Formula; Space group; Case; Functional; Remark; Result
1T-HfSe2; -; +0.5% (0001) biaxial strain; PET-OMat-S+D3(BJ) (machine-learned potential); -; "strain energy E_s 0.587 meV/atom; average in-plane stress (tensile positive) 0.741 GPa"
In2CuSn; P3m1; -; SevenNet-l3i5 (machine-learned potential); doubtful: it relaxed to a cell whose proportions differ from the given one's by over 8%; atomic volume 23.7 A^3/atom
Sn5Si2C3; No. 8; -; PET-MAD-S 1.6 (machine-learned potential); doubtful: it relaxed to a cell whose proportions differ from the given one's by over 8%; E_f 0.75 eV per atom
ZrSi2N4; No. 11; lattice fixed to that of GeSi2N4; LDA; -; computed lowest direct bandgap 1.809 eV
W2Se3S; No. 8; +1.6% (001) biaxial strain; r²SCAN+D3(BJ); -; atomic volume 20.5 A^3/atom
CoCu intermetallic; No. 156; -; r²SCAN; -; "density of electronic states g(E) within roughly 0.2 eV on either side of the Fermi level 0.533 states/eV per atom; degree of spin polarisation around E_F -49.08 %; largest on-site spin moment 1.903 μB"
CdGeSi2O7; No. 5; -; PBE0; -; computed lowest direct bandgap 5.524 eV
In6P5As; Cm; -; HSE06@PBE; -; computed VBM–CBM gap 1.20 eV